Calculated properties

Compound & Case & Method & Remark & Isotropic ⁹¹Zr HFCC [MHz] \\
\hline
m-ZrO2 & Cl_O–Y_Zr pair, charge +1, spin 1/2, on the O site with 3 Zr at a mean 2.09 Å, about C1 symmetry, nucleus: Zr with 6 O at 2.02 to 2.30 Å and 1 Cl at 2.47 Å, 2.3 Å from the atom with the most spin & DD-PBE0 on HSE06 geometries & this charge is never the stable one; the isotropic part is numerically unsure by about 3 MHz; the isotropic part lacks core polarization & 7.09 \\